[LDA] Ge5Si3 in P3m1, No. 156, biaxial ε_∥ = +0.5%, (0001) plane: volume per atom = 21 Å3/atom
[PBEsol] HfTaV4 in R-3m, No. 166, biaxial ε_∥ = -4.5%, (11-20) plane: calculated band gap = 0.0 eV